DFT results

At the DFT-r2SCAN level, the (0001) Hf3GaC2 surface (P63/mmc) shows an oxygen adsorption energy calculated with the r²SCAN functional of -3.794 eV.
According to DFT-r2SCAN, the (010) Sr17Cu18ZnP18 surface (C2) has a surface energy σ of 0.9 J m⁻².
At the DFT-PBEsol level, HfZr4N6 (Cmcm) shows a ρ of 7.94 g cm⁻³, a formation energy ΔE_cp relative to the most competing phases of 34 meV atom⁻¹ and a density of states at the Fermi energy of 0.27 per eV per atom.
According to DFT-HSE06, Ba3PbTa2O9 (P-3m1) has a calculated energy band gap of 3.8 eV.
At the DFT-r2SCAN level, ZrNb3C4 (R-3m) shows an equilibrium crystal shape (ECS) elongation of 1, a flatness of the Wulff polyhedron of 1, a Wulff area fraction of the main facet family of 100 %, a mean specific surface energy of the Wulff polyhedron of 1.60 J m⁻², a formation energy E_f of 5 nm NPs of -0.565 eV per atom and a sphericity (Wulff construction) of 0.81.
According to DFT-r2SCAN, TiIr3O8 (Immm) has a ΔH_f of -1.5 eV per atom.
At the r2SCAN+rVV10 level, Ta3In (P4/mmm) shows a ρ of 14.75 g cm⁻³, a formation energy ΔE_cp relative to the most competing phases of -1 meV atom⁻¹, a cohesive energy (E_coh) of 6.93 eV per atom and a density of states at the Fermi energy of 0.48 per eV per atom.
At the r2SCANh level, BiZn8Ta7O28 (Cm) shows a calculated energy band gap of 2.8 eV.